First-principles data

At the r2SCAN+U level, V₂O₃F₃ (space group P1) shows a second-order elastic constant C44 of 51.0 GPa, a second-order elastic constant C55 of 46.0 GPa, a second-order elastic constant C66 of 52.2 GPa, a second-order elastic constant C14 of -15.8 GPa, a second-order elastic constant C15 of 6.8 GPa and a second-order elastic constant C16 of -4.6 GPa.
According to r2SCAN+rVV10, BiPdLa (space group P6₃mc) has a reflectance (λ = 450 nm) of 44 %, a reflectance (λ = 550 nm) of 57 %, a reflectance (λ = 633 nm) of 55 % and a reflectance (λ = 650 nm) of 54 %.